Calculated properties

With HSE06 on r2SCAN geometries, we obtain for a Zn atom (bonded to 4 O; 3.44 Å from the defect) at an O vacancy (charge +2; the missing O was bonded to 1 In, 2 Ga and 1 Zn; nearest metals In at 2.2 Å, Zn at 2.4 Å, Ga at 2.5 Å, Ga at 2.8 Å and In at 3.1 Å) in amorphous InGaZnO4 (cooled at 3 K/ps) (remark: such values missed their lab check; a learned potential made the glass; the sign means little, as η is near 1) a quadrupole coupling C_Q of ⁶⁷Zn of 31.9 MHz.